Computed values

compound & symmetry & case & theory & E$_{surf}$ [J m-2] \\
\hline
hexagonal NbTa$_2$Sn$_3$Se$_3$S$_3$ & P6$_3$, hexagonal & (0001) face & r2SCAN+rVV10 & 0.38 \\